lone gallium adatom on suspended monolayer graphene with a carbon monovacancy / RPBE on r2SCAN+rVV10 geometries (remark: not checked against measurements; leaving the opening costs more) / cross-layer diffusion barrier starting at the landing site 1.92 eV
second transition state in the aqueous cleavage of the Ge-H bond of Ge(GeH3)3-H (a cluster model of germanium) by OH⁻, 3 further explicit waters, etchant at 1 mol/L, direct path with no adduct; at this point: H transfer / ωB97M-V/SMD//B3LYP-D4 / intrinsic atomic orbital (IAO) charge on the Ge center 0.46 e / q_IAO(leaving H) -0.47 e
reaction WClBr(g) + e⁻ → WBr⁺(g) + Cl(g) + 2e⁻ / CCSD(T)//ωB97X-D3(BJ) (remark: not checked against measurements; a ground state's spin is unsure) / minimum energy thermochemically required for the reaction at 0 K 12.27 eV
reaction of adsorbed Nb(CH3)3Cl2 with adsorbed H to form adsorbed Nb(CH3)2Cl2 and adsorbed CH4 on the Si-terminated (10-12) facet of NbSi2 / rev-vdW-DF2 (remark: this method puts whole depositions too far uphill; the surface itself rearranges) / ΔE_rxn (species adsorbed separately) -1.14 eV
Lu-Ta co-doped m-Hf0.5Zr0.5O2 (P21/c), 6.25 cat% Lu and 6.25 cat% Ta, fully relaxed, single Hf14Zr14Lu2Ta2O64 SQS / r2SCAN+rVV10 (remark: not checked against measurements) / smallest of the three pseudocubic lattice parameters 5.111 Å / intermediate edge length of the pseudocubic cell 5.208 Å / longest pseudocubic lattice constant 5.274 Å
HfO4Zr (space group No. 4), P_i defect, alloy with ordered site occupancies / G0W0@r2SCAN + r2SCAN relaxation energies (remark: a lower state may be missing; the host's gap may be too narrow; not converged with the cell's size; not checked against measurements) / charge-state transition level (+/-) referenced to the VBM 3.92 eV
anatase TiO2 with 1 Al for Ti and 1 Ta for Ti in 8 formula units, lowest arrangement found, stress-free, space group P-42m / r2SCAN+rVV10 (remark: not checked against measurements) / ⟨Ti–X⟩ bond length 1.945 Å / effective coordination number of Ti 5.9 / ⟨Al–X⟩ bond length 1.906 Å / effective coordination number of Al 6 / ⟨Ta–X⟩ bond length 1.972 Å / effective coordination number of Ta 6
acetylacetone (enol) adsorbed on Si(100)-(2×1), with one F on each dimer atom, coverage 0.85 per nm², intact / HSE06-D3//r2SCAN+rVV10 (remark: not checked against measurements) / adsorption energy, defined as E(adsorbate/surface) − E(surface) − E(free adsorbate) -0.67 eV
GaN (P63mc) at a doping level of 2.7×10²¹ cm⁻³ (6.25% substitution of N by O), periodically repeated neutral dopants, lattice constants fixed at the undoped r2SCAN values, no SOC / TASK on r2SCAN geometries (remark: the same calculation in HSE06 missed its lab check) / calculated ΔE_g (undoped host, same electron density, jellium background) -0.101 eV / optical gap widening in a charged cell of the undoped host with as many extra electrons and a uniform positive background 2.148 eV / Drude effective mass of the pure host with as many conduction electrons on a homogeneous positive background 0.601 m₀ / unscreened plasma energy ħω_p of the undoped host at the same electron density in jellium 2.51 eV
N on O's site in amorphous In-Zn oxide (In:Zn = 1:3), at an O site originally bonded to Zn at 1.99 Å, Zn at 2.02 Å, In at 2.13 Å, In at 2.30 Å, Fermi level at the conduction band minimum, against ½N2 and ½O2 / HSE06 (remark: a learned potential made the glass; not checked against measurements, and a related check on crystals missed; a single hole may be bound too weakly; one site in one model) / formation energy in charge state 0 4.85 eV
alpha-Ga2O3, Ta_i defect, under the most favourable growth conditions for the dopant, Δμ_Ta = -2.61 eV relative to the elemental phase / r2SCAN with HSE06 band edges (remark: a lower state may be missing; an unsure finite-size correction; not checked against measurements) / formation energy at the VBM for charge state +5 -10.65 eV / formation energy at the VBM for charge state +4 -7.50 eV / formation energy at the VBM for charge state +3 -4.38 eV / formation energy ΔE_f with the Fermi level at the center of the bandgap 0.94 eV
Ca_ads on the Ca/Si-terminated (10-11) surface of CaSi2 (R-3m), most stable termination, unreconstructed / PBEsol (remark: not checked against measurements; uses lower magnetic states in which it wasn't relaxed; this ideal face wouldn't be stable in equilibrium) / E_f^eff at 300 °C (relative to stoichiometric bulk) 0.69 eV
rutile TiO2 codoped with 2 Y_Ti and 1 W_Ti per 8 f.u., lowest-energy ordering found, stress-free Imm2 structure, ideal rutile setting with a ≤ b / r2SCAN+rVV10 (remark: not checked against measurements) / a 4.753 Å / b-axis lattice constant 4.753 Å / lattice parameter c 3.162 Å / volume per f.u. 35.60 Å³ / maximum deviation of the cell angles from 90° 4.4 degrees
aq. reaction producing PH3 + InBrCl2(H2O) from HBr + InCl2(PH2)(H2O), 1 M undissociated species in pure water, implicit solvent only / ωB97M-V/C-PCM//B3LYP-D4 (remark: checked against only a few measurements) / free energy of reaction ΔG_r (T = 25 °C) -60.0 kJ mol⁻¹
gas-phase decomposition of the Fe(PF3)2⁻ anion to PF3⁻ and neutral Fe(PF3) / ωB97M-V//ωB97X-D3(BJ) (remark: not checked against measurements; a ground state's spin is unsure) / energy change on dissociation at 0 K 2.84 eV
the aqueous cleavage of the Si-Si bond of SiH-Si under the dimer of a nine-atom cage cut from Si(100) and capped with H (a cluster model of silicon) by water, 3 further explicit waters, in pure water, direct path with no adduct / LC-ωPBE-D3(BJ)/SMD//B3LYP-D4 (remark: this method missed its lab check) / Gibbs free energy of the reactant complex relative to the separated reactants at 25 °C 21.9 kJ mol⁻¹ / Gibbs energy of the first transition state relative to the separated reactants (Si-O forms, Si-Si breaks and 2 H transfers, 25 °C) 140.7 kJ/mol / G(intermediate) − G(separated reactants) at 25 °C (bond broken, new group on the center) 121.5 kJ mol⁻¹ / Gibbs free energy of TS2 (2 H transfers) relative to the separated reactants at 25 °C 116.7 kJ mol⁻¹ / G_rel of the product complex (25 °C, reference: infinitely separated reactants) -24.5 kJ mol⁻¹